DFT results

According to PBE, a neutral missing Pd atom in delta-Pd2Al3 (30-site supercell, μ_Al at the Al-rich limit) has a formation energy E_f of 0.70 eV.

At the LAK level, neutral antisite Ag on the Na sublattice in NaAgSe (P4/nmm, no. 129) (24-atom supercell, referenced to the pure elements) (remark: doubtful: it includes the strain energy of another functional's geometry) shows a formation energy E_f of 1.52 eV.

According to AM05, a neutral missing Si atom in Ge5Si (P3m1, no. 156) (24-site supercell, μ_Ge at the Ge-rich limit) (remark: doubtful) has a formation energy E_f of 2.16 eV.

At the LDA level, a neutral interstitial F atom in TiMoS2Se2 (P3m1, no. 156) (24-atom supercell, referenced to the pure elements) (remark: doubtful: it includes the strain energy of another functional's geometry) shows a formation energy E_f of -2.88 eV.

At the PET-OMat-S+D3(BJ) (machine-learned potential) level, a neutral H vacancy (site 1 of 2) in LiH2N (C2) (32-atom cell, from the pure elements) shows a formation energy E_f of 2.56 eV.

According to PBE, a neutral missing Ga atom in GaAlNAs (R3m, no. 160) (28-atom supercell, referenced to the pure elements) has a formation energy E_f of -0.60 eV.

At the r2SCAN+D4+SOC level, neutral antisite P on the Ga sublattice in ordered In0.75Ga0.25P (Amm2, no. 38) (32-atom supercell, referenced to the pure elements) (remark: doubtful: it includes the strain energy of another functional's geometry) shows a formation energy E_f of 2.79 eV.

According to LDA, neutral antisite S on the Se sublattice in ordered WS1.75Se0.25 (P3m1, no. 156) (48-atom supercell, referenced to the pure elements) (remark: doubtful: it includes the strain energy of another functional's geometry) has a formation energy E_f of -0.69 eV.

According to MACE-MPA-0 (machine-learned potential), a neutral missing Si atom in ordered Sn0.25Si0.25Ge0.5 (R3m, no. 160) (28-atom supercell, referenced to the pure elements) has a formation energy E_f of 0.28 eV.

At the r2SCAN+rVV10 level, a neutral Se vacancy (site 1 of 4) in NbW3Se8 (Pmm2) (24-atom cell, from the pure elements) (remark: doubtful: it includes the strain energy of another functional's geometry) shows a formation energy E_f of 2.90 eV.

At the PW91 level, a neutral H interstitial in spinel CdIn2O4 (Fd-3m) (28-atom cell, from the pure elements) (remark: doubtful: it includes the strain energy of another functional's geometry) shows a formation energy E_f of 0.49 eV.

At the MACE-MPA-0 (machine-learned potential) level, a neutral missing O atom (site 1 of 3) in ordered Sn0.75Ge0.25O2 (Immm, no. 71) (24-atom supercell, referenced to the pure elements) shows a formation energy E_f of 4.11 eV.

As measured, Pd (fcc, Fm-3m) has a vacancy formation energy of 1.85 eV. At the GFN1-xTB (tight binding) level, a neutral vacancy in face-centered cubic Pd (27-atom supercell, referenced to the pure elements) shows a formation energy E_f of 0.86 eV.

According to PBEsol, a neutral missing Al atom (site 3 of 3) in IrCoCu2Al4 (Cmm2, no. 35) (32-atom supercell, referenced to the pure elements) has a formation energy E_f of 2.93 eV.

At the PBEsol level, a neutral Si vacancy (site 4 of 4) in HfTiIr2Si4 (Pm) (32-atom cell, from the pure elements) shows a formation energy E_f of 0.42 eV.

According to PBEsol, neutral antisite Se on the Sb sublattice (next to 1 Se and 5 Te) in a sheet of BiSb3Se3Te3 (20-atom supercell, referenced to the pure elements) has a formation energy E_f of 1.16 eV.

At the r2SCAN level, a neutral As-on-S antisite in Ag3AsS4 (P-43m) (32-atom cell, from the pure elements) shows a formation energy E_f of 1.26 eV.

At the PBEsol level, a neutral Te-on-Th antisite in ThSbTe (P4/nmm) (24-atom cell, from the pure elements) shows a formation energy E_f of 3.45 eV.

At the r2SCAN+D3(BJ) level, neutral antisite Se on the Cl sublattice in ordered AlSeCl0.5Br0.5 (Pmm2, no. 25) (biaxial ε_∥ = -1.2%, (001) plane in the ordered lattice's basis, cell size 24 atoms, μ_i at pure-element values) (remark: doubtful: it includes the strain energy of another functional's geometry) shows a formation energy E_f of 2.28 eV.

According to RPBE, a neutral missing Cd atom (site 1 of 5) in ordered CdSe0.4Te0.6 (Cm, no. 8) (30-atom supercell, referenced to the pure elements) (remark: doubtful: it includes the strain energy of another functional's geometry) has a formation energy E_f of 2.58 eV.

According to SCAN, neutral antisite Si on the In sublattice in thortveitite-type In2Si2O7 (33-atom supercell, referenced to the pure elements) (remark: doubtful: it includes the strain energy of another functional's geometry) has a formation energy E_f of 0.84 eV.

According to r2SCAN+D3(BJ)-ATM, a neutral Sn-on-Se antisite (next to 3 Pt) in SnPtS2Se2 (P3m1) (24-atom cell, from the pure elements) has a formation energy E_f of 1.21 eV.

According to revPBE, neutral interstitial B in ordered Cs0.5Rb0.5BC7 (Cm, no. 8) (36-atom supercell, referenced to the pure elements) (remark: doubtful: it includes the strain energy of another functional's geometry) has a formation energy E_f of 5.60 eV.

At the PBEsol level, neutral antisite Cr on the Te sublattice (site 2 of 4) in a sheet of VCr2SeSTe4 (27-atom supercell, referenced to the pure elements) (remark: not the ground state; doubtful) shows a formation energy E_f of 2.29 eV.